| Crystal | Symmetry | Theory | Remark | net magnetic moment μ [μB per atom] |
|---|---|---|---|---|
| monoclinic MnRuCu₃As | Pm, no. 6 | DFT (r2SCAN) | the magnetic order is undecided | 0.69 |
| monoclinic RbCaScS₃ | P2₁/m, no. 11 | r²SCAN+rVV10 | - | 0.00 |
| tetragonal Ir₃Te | P4/nmm, no. 129 | DFT (r2SCAN) | - | 0.00 |
| triclinic CsCe(BN₂)(CN₂) | P1̄, no. 2 | DFT (r2SCAN) | - | 0.00 |
| monoclinic TbH₃ (terbium trihydride) | C2/m, no. 12 | DFT (r2SCAN) | 4f moments left out | 0.00 |
| BaNi2TiO6 | Ama2 | r²SCAN+U | - | 0.00 |
| monoclinic ZnMoO₃ | C2/c, no. 15 | r²SCAN+U | the magnetic order is undecided | 0.40 |
| FePd6Au | I41/amd | DFT (r2SCAN) | - | 0.64 |